Simulation summary

* amorphous InGaZnO4 of low density (5.24 g/cm³), Ga atom (bonded to 4 O; 3.50 Å from the defect) at an O vacancy holding one H (charge -1; as H on metal; the missing O was bonded to 2 In and 1 Ga; nearest metals In at 1.6 Å, In at 2.0 Å, In at 2.9 Å, In at 3.5 Å and Ga at 3.5 Å): r2SCAN (remark: such values missed their lab check; a learned potential made the glass; metals trap two of the electrons, and in HSE06 such forms are almost never as stable as charge +1) quadrupole coupling C_Q of ⁷¹Ga -16.3 MHz, field-gradient asymmetry η 0.28